| crystal | system | theory | remark | avg. bond length (cation layer no. 1 from the surface, top/bottom avg.) [Å] | avg. bond length (cation layer no. 2 from the surface, top/bottom avg.) [Å] |
|---|---|---|---|---|---|
| unsupported 4-cation-layer ZrO2 (-111) slab cleaved from the monoclinic P21/c phase | clean surface | r²SCAN+rVV10 | not checked against measurements | 2.123 | 2.143 |